Simulation summary

Y-doped, O-deficient anatase TiO2 (4 Y_Ti + 2 V_O in 8 f.u.), energetically most favorable arrangement found, stress-free cell (C2/c) by r²SCAN+rVV10 (remark: not checked against measurements; the anatase cell is probably only metastable; the anatase cell is partly reconstructed) => mean Ti–X distance (X = bonded atom) 1.824 angstrom, shortest nearest-neighbour bond length at Ti sites 1.811 angstrom, effective coordination number of Ti 4, maximum Ti displacement from the ideal position 1.37 angstrom, mean Y–X distance (X = bonded atom) 2.258 angstrom, shortest nearest-neighbour bond length at Y sites 2.204 angstrom